Calculations on CaHf2N2 (R-3m) with r²SCAN yield a density of 9.25 g/cm3, an E_compound − E_competing phases of 44 meV atom⁻¹, a cohesive energy of 6.37 eV per atom and a D(E_F) of 0.28 per eV per atom.